Calculations on one CH4 molecule in SiO2 (amorphous) (at the minimum-energy site of one simulation cell, centre 3.01 Å from the closest atom of the guest-free glass, closest contact H···O = 2.68 Å) with r2SCAN on r2SCAN+rVV10 geometries (remark: not checked against measurements; a learned potential made the glass) yield a solution energy (from the free gas, negative if bound) of -0.03 eV.